| Formula | Theory | Remark | Result |
|---|---|---|---|
| As0.47Se0.31Te0.17S0.05 glass | r²SCAN with HSE06's shift | a learned potential made the glass; this method failed a lab check: Tauc gap, between like materials | theoretical Tauc gap 1.21 eV |
| amorphous Ge15Sb10Se75 | r²SCAN with HSE06's shift | a learned potential made the glass | real part of the refractive index at 1550 nm 2.748 |
| Sn0.51Ga0.39Zn0.1O1.7 glass | r²SCAN+rVV10 | a learned potential made the glass | mass density 6.032 g cm⁻³; Young modulus 127 GPa; mean cation coordination number 5.29; mean bond distance 2.007 angstrom; energy of formation from the elements -1.83 eV per atom |
| amorphous Zn65In35 oxide | r²SCAN with HSE06's shift | a learned potential made the glass | real part of the refractive index at 633 nm 2.170 |
| amorphous Ge16Sn12Se72 | r²SCAN with HSE06's shift | a learned potential made the glass | real part of the refractive index at 1550 nm 2.536 |
| Sn0.64Zn0.24Al0.12O1.7 glass | r²SCAN | a learned potential made the glass | static dielectric constant ε0 12.7 |
| amorphous Sb10Se63S27 | r²SCAN+rVV10 | a learned potential made the glass | mass density 3.894 g cm⁻³; Young modulus 12.5 GPa; mean bond distance 2.366 angstrom; energy of formation from the elements 0.0467 eV per atom |
| Te0.47Sb0.41S0.12 glass | r²SCAN+rVV10 | a learned potential made the glass | mass density 5.562 g cm⁻³; Young modulus 20.2 GPa; CN_avg 2.61; mean bond distance 2.824 angstrom; energy of formation from the elements -0.0397 eV per atom |
| Te0.54Sb0.4Ge0.06 glass | r²SCAN with HSE06's shift | a learned potential made the glass; this method failed a lab check: Tauc gap, between like materials | theoretical Tauc gap 0.744 eV |
| silicon calcium oxynitride glass (Si0.57Ca0.43O0.569N0.668) | r²SCAN with HSE06's shift | a learned potential made the glass | theoretical Tauc gap 4.55 eV; real part of the refractive index at 633 nm 1.884 |
| In0.54Sn0.24Hf0.17Al0.05O1.7 glass | r²SCAN with HSE06's shift | a learned potential made the glass | real part of the refractive index at 633 nm 2.063 |
| Te0.47As0.31Ge0.22 glass | r²SCAN+rVV10 | a learned potential made the glass | mass density 5.269 g cm⁻³; Young modulus 23.5 GPa; CN_avg 2.77; mean bond distance 2.604 angstrom; energy of formation from the elements 0.0752 eV per atom |